Computed values

Within r2SCAN meta-GGA, LiZnPO4 (Pna21) (remark: signs depend on the cell's orientation) is found to have an EO coefficient r23 of -1.00 pm/V, an EO coefficient r51 of 0.89 pm/V, an EO coefficient r42 of -0.83 pm/V, an EO coefficient r13 of 0.81 pm/V and an EO coefficient r33 of -0.01 pm/V.
Within r2SCAN meta-GGA, La3Y5O12 (P1) (remark: signs depend on the cell's orientation) is found to have an EO coefficient r21 of -0.02 pm/V, an EO coefficient r51 of -0.01 pm/V, an EO coefficient r52 of 0.01 pm/V, an EO coefficient r63 of 0.01 pm/V, an EO coefficient r12 of -0.01 pm/V and an EO coefficient r61 of 0.00 pm/V.
Within r2SCAN meta-GGA, ordered Ba0.5Sr0.5Si2O2N2 (P1, triclinic) (remark: signs depend on the cell's orientation) is found to have an EO coefficient r32 of 0.36 pm/V, an EO coefficient r12 of -0.36 pm/V, an EO coefficient r61 of -0.33 pm/V, an EO coefficient r23 of -0.33 pm/V, an EO coefficient r33 of -0.31 pm/V and an EO coefficient r43 of 0.20 pm/V.
Within r2SCAN meta-GGA, Mg(IO3)2 (P2_1, monoclinic) (remark: signs depend on the cell's orientation) is found to have an EO coefficient r41 of -0.76 pm/V and an EO coefficient r52 of 0.01 pm/V.
Within r2SCAN and r2SCAN+rVV10, CsSmGeS4 (P2_12_12_1, orthorhombic) (remark: signs depend on the cell's orientation) is found to have an EO coefficient r52 of -0.71 pm/V, an EO coefficient r41 of -0.26 pm/V and an EO coefficient r63 of -0.25 pm/V.
Within r2SCAN meta-GGA, Mg2SeS (P3m1) (remark: signs depend on the cell's orientation) is found to have an EO coefficient r33 of -1.52 pm/V, an EO coefficient r13 of 0.20 pm/V, an EO coefficient r51 of 0.19 pm/V and an EO coefficient r22 of -0.01 pm/V.
BiMg2SbO6 (R3, rhombohedral) was studied in r2SCAN meta-GGA (remark: signs depend on the cell's orientation), where its EO coefficient r33 equals -2.51 pm/V, its EO coefficient r51 equals -1.46 pm/V, its EO coefficient r11 equals -1.33 pm/V, its EO coefficient r41 equals 0.92 pm/V, its EO coefficient r13 equals 0.90 pm/V and its EO coefficient r22 equals -0.06 pm/V.
Cu2MgSiSe2S2 (C2) was studied in r2SCAN meta-GGA (remark: signs depend on the cell's orientation), where its EO coefficient r63 equals -0.75 pm/V, its EO coefficient r32 equals -0.69 pm/V, its EO coefficient r52 equals -0.66 pm/V, its EO coefficient r12 equals 0.65 pm/V, its EO coefficient r43 equals -0.60 pm/V and its EO coefficient r61 equals 0.36 pm/V.
Within r2SCAN meta-GGA, Tb3WO6(BO3) (P6_3, hexagonal) (remark: signs depend on the cell's orientation) is found to have an EO coefficient r33 of 1.76 pm/V, an EO coefficient r13 of 0.16 pm/V, an EO coefficient r41 of -0.11 pm/V and an EO coefficient r51 of -0.09 pm/V.
Within r2SCAN meta-GGA, Tl3VO4 (Imm2) (remark: signs depend on the cell's orientation) is found to have an EO coefficient r23 of 1.52 pm/V, an EO coefficient r42 of -1.48 pm/V, an EO coefficient r33 of -1.30 pm/V, an EO coefficient r13 of 1.02 pm/V and an EO coefficient r51 of -0.58 pm/V.
YZrF7 (P2_1, monoclinic) was studied in r2SCAN meta-GGA (remark: signs depend on the cell's orientation), where its EO coefficient r22 equals 0.60 pm/V, its EO coefficient r12 equals -0.23 pm/V, its EO coefficient r32 equals 0.22 pm/V, its EO coefficient r43 equals 0.10 pm/V, its EO coefficient r52 equals 0.09 pm/V and its EO coefficient r41 equals -0.05 pm/V.
Within r2SCAN meta-GGA, Ta3Sb(PO4)6 (R3, rhombohedral) (remark: signs depend on the cell's orientation) is found to have an EO coefficient r33 of -2.45 pm/V, an EO coefficient r41 of 0.66 pm/V, an EO coefficient r51 of -0.43 pm/V, an EO coefficient r22 of 0.37 pm/V, an EO coefficient r13 of -0.31 pm/V and an EO coefficient r11 of -0.29 pm/V.
Within r2SCAN meta-GGA, CaP2N4 (Cc, monoclinic) (remark: signs depend on the cell's orientation) is found to have an EO coefficient r51 of 1.60 pm/V, an EO coefficient r13 of 1.48 pm/V, an EO coefficient r33 of -1.40 pm/V, an EO coefficient r21 of 1.23 pm/V, an EO coefficient r62 of 1.03 pm/V and an EO coefficient r23 of -0.67 pm/V.
Within r2SCAN meta-GGA, Ca2GaAlO5 (Ima2) (remark: signs depend on the cell's orientation) is found to have an EO coefficient r13 of 1.02 pm/V, an EO coefficient r33 of -0.99 pm/V, an EO coefficient r51 of 0.93 pm/V, an EO coefficient r23 of 0.52 pm/V and an EO coefficient r42 of 0.16 pm/V.
BaZnTe2O7 (Ama2, orthorhombic) was studied in r2SCAN meta-GGA (remark: signs depend on the cell's orientation), where its EO coefficient r23 equals 1.32 pm/V, its EO coefficient r13 equals 1.29 pm/V, its EO coefficient r51 equals 0.55 pm/V, its EO coefficient r42 equals 0.52 pm/V and its EO coefficient r33 equals 0.10 pm/V.
ordered Ba0.75Sr0.25Si2O2N2 (P1, triclinic) was studied in r2SCAN meta-GGA (remark: signs depend on the cell's orientation), where its EO coefficient r53 equals -0.73 pm/V, its EO coefficient r31 equals -0.63 pm/V, its EO coefficient r61 equals -0.44 pm/V, its EO coefficient r21 equals -0.40 pm/V, its EO coefficient r51 equals -0.24 pm/V and its EO coefficient r62 equals -0.23 pm/V.